crystal & system & theory & remark & onset of the O K-edge absorption (where the cross-section reaches 0.25 Mb) [eV] & centroid of the O K-edge absorption (over 528 to 548 eV) [eV] & peak energy of the O K-edge absorption (1st of 2 peaks) [eV] & peak energy of the O K-edge absorption (2nd of 2 peaks) [eV] \\
\hline
a-In-Ga-O (cation ratio In:Ga = 1:1) & O atom (neighbours Ga at 1.88 Å (which has 4 O), In at 2.05 Å (4 O), In at 2.13 Å (5 O)), defect-free, quenched sample 7, 1 eV broadening, energy scale calibrated to ZnO's measured peak & LAK with a full core hole on r2SCAN geometries & such values missed their lab check; a learned potential made the glass & 531.81 & 538.26 & 533.5 & 538.3 \\